First-principles data

Q: What does DD-r2SCANH with spin-orbit coupling give for LaLu(BO3)2 [P21/m]?
A: The computed band gap is 7.4 eV.